Formula  Symmetry  Case  Theory  Remark  Result
the gas-phase reaction MoF6 + Si(NH2)4 → Mo(NHSi(NH2)3)F5 + HF  -  second reactant: a molecular model of an amino group; surface modeled: silicon nitride  ωB97X-D3(BJ)  -  d(Mo–N) of the new bond in the first product 1.87 Å; Mayer bond order of the new Mo-N bond in the first product 1.39; Hirshfeld charge of Mo in the first product 1.05 e; r(H–F) for the bond formed in the second product 0.93 Å; Mayer bond order of the second product's new hydrogen–fluorine bond 0.97
MgO(s)  Fm-3m  etch reaction MgO(s) + 2 CH3COOH(g) → Mg(CH3COO)2(g) + H2O(g)  RPBE//r2SCAN+rVV10  only r2SCAN+rVV10 has a lab check's verdict  overall reaction energy, normalized per atom removed 0.29 eV
Hf0.5Zr0.5O2:(Lu,Nb) in the polar Pca2₁ phase, on 12.5% and 12.5% of cation sites respectively  -  0 GPa, one Hf12Zr12Lu4Nb4O64 quasirandom supercell, spatially uniform +P to −P switching, cross-plane oxygen motion through Pbcm  DFT (r2SCAN)  the same calculation in r2SCAN+rVV10 missed its lab check; real films switch at far lower fields  forward intrinsic coercive field (maximum-slope estimate from the switching path) 16.2 MV/cm; ideal coercive field from the steepest point of the switching energy profile, backward 16.4 MV/cm
monoclinic hafnium oxide  P21/c  tungsten substituting for hafnium (WHf), charge +1, spin 1/2, about C1 symmetry, nucleus: Hf with 7 O at 2.04 to 2.28 Å, 3.41 Å from the atom with the most spin  hybrid DFT (HSE06)  hardly checked against measurements for such a metal; the isotropic part lacks core polarization  ¹⁷⁷Hf A-tensor eigenvalue of smallest magnitude 6.29 MHz; ¹⁷⁷Hf HFC principal value A_ii (second largest in magnitude) 6.91 MHz; ¹⁷⁷Hf HFC principal value A_ii (greatest in magnitude) 8.57 MHz